DFT results

| formula | space group | case | method | remark | anisotropic component (A∥ − A$_{iso}$)/2 of the ⁹¹Zr hyperfine tensor [MHz] |
|---|---|---|---|---|---|
| monoclinic zirconium dioxide | P2$_1$/c, monoclinic | zirconium-site lanthanum (La$_{Zr}$), charge +2, spin 3/2, about C1 symmetry, nucleus: Zr with 7 O at 2.01 to 2.35 Å, 7.51 Å from the atom with the most spin | HSE06 | a lower, rearranged state exists; the isotropic part lacks core polarization | -0.44 |
| ordered Hf$_{0.5}$Zr$_{0.5}$O$_2$ | Pc, monoclinic | carbon-carbon pair (C$_{O}$–C$_{O}$), polar orthorhombic phase, Hf and Zr in alternate (001) planes, charge +1, spin 1/2, on the O site with 2 Hf and 2 Zr at a mean 2.19 Å and the O site with 2 Hf and 2 Zr at a mean 2.19 Å, about C1 symmetry, nucleus: Zr with 6 O at 1.97 to 2.43 Å and 2 C at 2.28 to 2.32 Å, 2.28 Å from the atom with the most spin | r²SCAN on HSE06 geometries | hardly checked against measurements for such a metal; this charge is never the stable one; the orbital term is left out, and may be large; the isotropic part lacks core polarization; in a test radical the isotropic part was over 25% off the all-electron value | -6.13 |